1. Ti3Zn2Ga (P4/mmm): DFT (r2SCAN) (remark: without LO-TO splitting) highest zone-center phonon frequency 260 cm-1
2. Au2SnBi2 (P21/m): hybrid DFT (HSE06) formation energy 0.02 eV/atom
3. fluorite-type CoSi2 (Fm-3m), +2% biaxial strain in the (111) plane, other dimensions held: DFT (PBEsol) computed band gap 0.00 eV
4. Co6ZnGaSi4 (P6/mmm): HSE12s net magnetic moment 0.84 μB/atom
5. Hg2Zn4TeSSe4 (C2), +1.2% shear strain between [100] and [010]: Stillinger-Weber (force field) lowest optical phonon at the zone centre (negative if imaginary) 62.79 cm⁻¹
6. BaSrHgSb2 (Cmc21): DFT (PBEsol) volume 33.9 Å³/atom
7. TiS (P63/mmc): DFT (LDA) mean Fermi velocity 2.773 10⁵ m/s
8. Mg2LaCdP3 (P63/mmc): PET-MAD-S 1.6 (machine-learned potential) bulk modulus 59 GPa